formula; symmetry; theory; alloy formation enthalpy from the C2/m parent compounds Sc₂Si₂O₇ and Lu₂Si₂O₇ [meV/atom]
LuScSi₂O₇; C2; LDA; 0.076